First-principles data

At the HSE06 level, an Ir interstitial in 4H-silicon carbide (4H polytype, charge 0, spin 1/2, about C1 symmetry, nucleus: Si with 4 C at 1.77 to 1.89 Å, 1.77 Å from the atom with the most spin) (remark: the isotropic part lacks core polarization) shows a principal ²⁹Si hyperfine value (smallest in size) of -18.2 MHz, a principal ²⁹Si hyperfine value (middle in size) of -19.6 MHz and a principal ²⁹Si hyperfine value (largest in size) of -27.6 MHz. At the HSE06 level, substitutional Zn adjacent to a Ni interstitial in c-silicon (charge -1, spin 1/2, about Cs symmetry, nucleus: Si with 4 Si at 2.33 to 2.36 Å, 4.52 Å from the atom with the most spin, mean of 2 alike) (remark: the isotropic part lacks core polarization) shows a principal ²⁹Si hyperfine value (smallest in size) of -24.2 MHz, a principal ²⁹Si hyperfine value (middle in size) of -24.5 MHz and a principal ²⁹Si hyperfine value (largest in size) of -35.2 MHz.